Calculations on arsenic replacing silicon at the carbon-core 90° Shockley partial basal dislocation in SiC (silicon carbide) (P6₃mc) (4H polytype, Burgers vector 1/3⟨1-100⟩, line along ⟨11-20⟩, glide plane (0001), core structure: glide set, with the double-period reconstruction, one defect per 12.3 Å of line) with r2SCAN (remark: this method missed its lab check in Si) yield a binding energy to the dislocation in charge state +1 (positive = attractive) of 0.29 eV. With r2SCAN on PBEsol geometries, we obtain for substitutional Ta (Rh site) at the 1/2⟨110⟩ dislocation of 60° character in Rh (rhodium) (Fm3̄m) (Burgers vector 1/2⟨110⟩, line along ⟨110⟩, glide plane (111), one defect per 8.0 Å of line) (remark: this method missed its lab check in other metals) a defect–dislocation binding energy, positive for attraction of 0.42 eV. Calculations on Ni interstitial at the As-core 90° Shockley partial dislocation in GaAs (gallium arsenide) (F4̄3m) (Burgers vector 1/6⟨112⟩, line along ⟨110⟩, glide plane (111), core structure: glide set, with the double-period reconstruction, one defect per 16.0 Å of line) with dielectric-dependent r2SCAN hybrid on r2SCAN geometries (remark: the same calculation in r2SCAN missed its lab check in Si; includes the potential of a charged line, which depends on the cell) yield a binding energy to the dislocation (positive = attractive) for a mid-gap Fermi level, charge state -1 at the core and 0 in the bulk of 1.17 eV. Calculations on substitutional In on the Ga site at a pure-screw threading dislocation (b = c) in GaN (gallium nitride) (P6₃mc) (Burgers vector [0001], line along [0001], lowest core structure found, one defect per 10.4 Å of line) with HSE06 on r2SCAN geometries (remark: the same calculation in r2SCAN missed its lab check in Si) yield a defect–dislocation binding energy at EF = EV + 1.36 eV, positive for attraction of 0.65 eV and a defect–dislocation binding energy at EF = EV + 3.07 eV, positive for attraction of 0.65 eV. With PBEsol, we obtain for Cr on Ti's site at the prismatic ⟨a⟩ edge dislocation in Ti (P63/mmc) (Burgers vector 1/3⟨11-20⟩, line along [0001], glide plane (1-100), one defect per 9.2 Å of line) (remark: the same calculation in r2SCAN missed its lab check in other metals) a defect–dislocation binding energy, positive for attraction of 0.78 eV. Calculations on P on Ge's site at the perfect screw dislocation in Ge (Fd-3m) (Burgers vector 1/2⟨110⟩, line along ⟨110⟩, core structure: glide set, reconstructed with a double period, one defect per 16.1 Å of line) with dielectric-dependent r2SCAN hybrid on r2SCAN geometries (remark: the same calculation in r2SCAN missed its lab check in Si; the clean core has a lower form, which was corrected for; an electronic state is unsure) yield a binding energy to the dislocation in charge state +1 (positive = attractive) of 0.20 eV. Calculations on Zn on an interstitial site at the 90° Lomer dislocation in Si (silicon) (Fd3̄m) (Burgers vector 1/2⟨110⟩, line along ⟨110⟩, glide plane (001), core structure: 5/7 ring, one defect per 15.4 Å of line) with HSE06 on r2SCAN geometries (remark: the same calculation in r2SCAN missed its lab check; the crystal between the cell's cores is strongly sheared) yield a defect–dislocation binding energy at EF = EV + 0.23 eV, positive for attraction of 0.86 eV and a defect–dislocation binding energy at EF = EV + 0.93 eV, positive for attraction of 1.48 eV. Calculations on interstitial chlorine atom at the 1/2⟨111⟩ screw dislocation in Mo (molybdenum) (Im3̄m) (Burgers vector 1/2⟨111⟩, line along ⟨111⟩, one defect per 8.1 Å of line) with RPBE on PBEsol geometries (remark: the same calculation in r2SCAN missed its lab check in other metals) yield a defect–dislocation binding energy, positive for attraction of 3.23 eV. With RPBE, we obtain for Co-site Mn at an ⟨a⟩ edge dislocation of the prismatic slip system in Co (cobalt) (P6₃/mmc) (Burgers vector 1/3⟨11-20⟩, line along [0001], glide plane (1-100), one defect per 8.2 Å of line) (remark: the same calculation in r2SCAN missed its lab check in other metals; the guest's moment changes sign between sites or methods) a defect–dislocation binding energy, positive for attraction of 0.71 eV. Calculations on Si solute substituting for Ir at the edge dislocation with Burgers vector 1/2⟨110⟩ in Ir (iridium) (Fm3̄m) (Burgers vector 1/2⟨110⟩, line along ⟨112⟩, glide plane (111), one defect per 9.4 Å of line) with PBEsol (remark: the same calculation in r2SCAN missed its lab check in other metals) yield a defect–dislocation binding energy, positive for attraction of 0.92 eV. Calculations on Mo solute substituting for Ni at the edge dislocation with Burgers vector 1/2⟨110⟩ in Ni (nickel) (Fm3̄m) (Burgers vector 1/2⟨110⟩, line along ⟨112⟩, glide plane (111), one defect per 8.7 Å of line) with RPBE (remark: the same calculation in r2SCAN missed its lab check) yield a defect–dislocation binding energy, positive for attraction of 0.29 eV. Calculations on Ga replacing P at a full screw dislocation in InP (indium phosphide) (F4̄3m) (Burgers vector 1/2⟨110⟩, line along ⟨110⟩, core structure: glide set, reconstructed with a double period, one defect per 16.7 Å of line) with r2SCAN (remark: this method missed its lab check in Si) yield a defect–dislocation binding energy at EF = EV + 0.25 eV, positive for attraction of 1.69 eV and a defect–dislocation binding energy at EF = EV + 0.93 eV, positive for attraction of 1.33 eV. Calculations on copper replacing tantalum at the pure screw (1/2)⟨111⟩ dislocation in Ta (tantalum) (Im3̄m) (Burgers vector 1/2⟨111⟩, line along ⟨111⟩, one defect per 8.5 Å of line) with PBEsol (remark: the same calculation in r2SCAN missed its lab check) yield a defect–dislocation binding energy, positive for attraction of 0.25 eV. With PBEsol, we obtain for Ag solute substituting for W at the edge dislocation with Burgers vector 1/2⟨111⟩ in W (tungsten) (Im3̄m) (Burgers vector 1/2⟨111⟩, line along ⟨112⟩, glide plane (110), one defect per 7.7 Å of line) (remark: the same calculation in r2SCAN missed its lab check) a defect–dislocation binding energy, positive for attraction of 1.23 eV. With PBEsol, we obtain for interstitial B at the basal ⟨a⟩ edge dislocation in Ru (P63/mmc) (Burgers vector 1/3⟨11-20⟩, line along ⟨1-100⟩, glide plane (0001), one defect per 9.3 Å of line) (remark: the same calculation in r2SCAN missed its lab check in other metals) a defect–dislocation binding energy, positive for attraction of 2.19 eV. With HSE06 on r2SCAN geometries, we obtain for In substituting for Zn at a mixed (a+c) threading dislocation in ZnO (zinc oxide) (P6₃mc) (Burgers vector 1/3⟨11-23⟩, line along [0001], glide plane (1-100), lowest core structure found, one defect per 10.4 Å of line) (remark: the same calculation in r2SCAN missed its lab check in Si; may not be converged with the cell's size) a defect–dislocation binding energy at EF = EV + 0.14 eV, positive for attraction of 0.73 eV and a defect–dislocation binding energy at EF = EV + 2.45 eV, positive for attraction of 0.73 eV. Calculations on substitutional V (Cu site) at the 1/2⟨110⟩ dislocation of 60° character in Cu (copper) (Fm3̄m) (Burgers vector 1/2⟨110⟩, line along ⟨110⟩, glide plane (111), one defect per 7.6 Å of line) with RPBE on PBEsol geometries (remark: the same calculation in r2SCAN missed its lab check) yield a defect–dislocation binding energy, positive for attraction of 0.11 eV. Calculations on Au on Al's site at the 1/2⟨110⟩ edge dislocation in Al (Fm-3m) (Burgers vector 1/2⟨110⟩, line along ⟨112⟩, glide plane (111), one defect per 9.8 Å of line) with PBEsol (remark: the same calculation in r2SCAN missed its lab check) yield a defect–dislocation binding energy, positive for attraction of 0.14 eV. Calculations on V_Al at the c-screw threading dislocation along [0001] in AlN (aluminum nitride) (P6₃mc) (Burgers vector [0001], line along [0001], lowest core structure found, one defect per 10.0 Å of line) with HSE06 on r2SCAN geometries (remark: the same calculation in r2SCAN missed its lab check in Si; the core shifts or is rebuilt, so it depends on the defects' spacing) yield a binding energy to the dislocation (positive = attractive) for a mid-gap Fermi level, charge state +1 at the core and -2 in the bulk of 6.86 eV, a binding energy to the dislocation in charge state +1 (positive = attractive) of 9.82 eV, a binding energy to the dislocation in charge state -1 (positive = attractive) of 6.93 eV and a binding energy to the dislocation in charge state -3 (positive = attractive) of 3.94 eV.